Task: estimate the PBEsol result for monoclinic Al3Ga2InScN7 in Cm.
Answer: energy of mixing from ScGa3Al3N7 and ScIn3Al3N7 in the Cm structure 2.101 meV/atom and hole mass (harmonic mean over directions) 1.156 m_e